Computed values

WC gives tetragonal Ag$_2$BaAs$_2$ (space group I4/mmm, no. 139) a formation energy of -0.6 eV per atom.

HSE03 predicts that orthorhombic SnZn$_2$Ti$_2$ (space group Cmmm, no. 65) has a density of states within about 0.2 eV of the Fermi level of 0.568 states/eV per atom.